Simulation summary

According to r²SCAN, a neutral Ca vacancy in CaLaRh4In2 [P-6m2] (32-atom cell) has a mean outward relaxation of the nearest neighbours around the defect of -0.097 angstrom and a maximum change in position of a host atom of 0.381 angstrom.
At the GGA-PBEsol level, the neutral manganese vacancy (site 2 of 3) in Mn5Co3 [Cmmm, orthorhombic] (calculated in a cell of 32 atoms) (remark: doubtful) shows a mean outward relaxation of the nearest neighbours around the defect of -0.029 angstrom and a maximum change in position of a host atom of 0.065 angstrom.
At the r²SCAN level, the neutral nickel vacancy in Fe3NiSi4 [R3, rhombohedral] (calculated in a cell of 32 atoms) shows a mean outward relaxation of the nearest neighbours around the defect of -0.050 angstrom and a maximum change in position of a host atom of 0.256 angstrom.
According to r²SCAN, the neutral hafnium vacancy in Li2HfTeO6 [R3, rhombohedral] (calculated in a cell of 70 atoms) has a mean outward relaxation of the nearest neighbours around the defect of 0.132 angstrom and a maximum change in position of a host atom of 0.687 angstrom.
According to r²SCAN, the neutral silver vacancy (next to 10 Ag and 2 Pd) in PdAg8 [I4/mmm, tetragonal] (calculated in a cell of 27 atoms) has a mean outward relaxation of the nearest neighbours around the defect of -0.035 angstrom and a maximum change in position of a host atom of 0.092 angstrom.
According to r²SCAN, the neutral silicon vacancy (site 2 of 3) in Ca2Ni3ZnSi4 [P-4m2, tetragonal] (calculated in a cell of 30 atoms) has a mean outward relaxation of the nearest neighbours around the defect of -0.027 angstrom and a maximum change in position of a host atom of 0.110 angstrom.
According to r²SCAN, the neutral indium vacancy (site 2 of 3) in In3GaAlSb5 [Imm2, orthorhombic] (calculated in a cell of 30 atoms) has a mean outward relaxation of the nearest neighbours around the defect of -0.340 angstrom and a maximum change in position of a host atom of 0.406 angstrom.
According to r²SCAN, neutral magnesium on the silver site in Ca3Mg2Ag [P4/mmm, tetragonal] (calculated in a cell of 24 atoms) has a mean outward relaxation of the nearest neighbours around the defect of 0.086 angstrom and a maximum change in position of a host atom of 0.086 angstrom.
According to r²SCAN, the neutral sulfur vacancy in NaAg3S2 [Fd-3m, cubic] (calculated in a cell of 24 atoms) has a mean outward relaxation of the nearest neighbours around the defect of -0.274 angstrom and a maximum change in position of a host atom of 0.287 angstrom.
At the HSE level, a neutral Se vacancy in K2Li2SeTe [P4mm] (48-atom cell) shows a mean outward relaxation of the nearest neighbours around the defect of 0.119 angstrom and a maximum change in position of a host atom of 0.124 angstrom.
At the r²SCAN level, the neutral calcium vacancy (12-fold site) in Ca4Ir [Pm-3m, cubic] (calculated in a cell of 40 atoms) shows a mean outward relaxation of the nearest neighbours around the defect of -0.028 angstrom and a maximum change in position of a host atom of 0.028 angstrom.
At the r²SCAN level, the neutral gold vacancy in Y2AuCuSi2 [P-6m2, hexagonal] (calculated in a cell of 24 atoms) shows a mean outward relaxation of the nearest neighbours around the defect of -0.119 angstrom and a maximum change in position of a host atom of 0.119 angstrom.